DFT results

[EAM (force field)] NiPt2Co [#156], -3% biaxial strain in the (0001) plane: energy relative to the unstrained cell = 26.34 meV/atom, mean in-plane stress, positive in tension = -11.31 GPa
[optB88-vdW] ordered CdS0.25Se0.25Te0.5 [#156], +2% uniaxial strain along [0001]: energy relative to the unstrained cell = 1.892 meV/atom, uniaxial stress, positive in tension = 0.970 GPa
[PET-MAD-S 1.6 (machine-learned potential)] SnZrSe4, ultrathin sheet, +0.75% biaxial strain in its plane: energy relative to the unstrained cell = 1.128 meV/atom, mean in-plane stress, positive in tension = 0.557 N/m
[PET-OMat-S (machine-learned potential)] PtNi [#187], +2.4% uniaxial strain along [0001]: energy relative to the unstrained cell = 5.693 meV/atom, uniaxial stress, positive in tension = 5.567 GPa
[PET-OMAD-S+D3(BJ) (machine-learned potential)] ordered WSe1.25Te0.75 [#8], +1.6% biaxial strain in the (100) plane: energy relative to the unstrained cell = 6.852 meV/atom, mean in-plane stress, positive in tension = 3.281 GPa
[SCAN] RhCoLi2O4 [#12], -0.5% biaxial strain in the (100) plane (remark: doubtful: it includes the strain energy of another functional's geometry): energy relative to the unstrained cell = -2.149 meV/atom
[PET-OMAD-S (machine-learned potential)] Al2Zn2Na [#139], +2.4% shear strain between [001] and [110]: energy relative to the unstrained cell = 0.936 meV/atom, shear stress = 0.658 GPa
[LDA] Bi2Te2Se [#166], -4.5% biaxial strain in the (0001) plane: energy relative to the unstrained cell = 32.45 meV/atom, mean in-plane stress, positive in tension = -3.853 GPa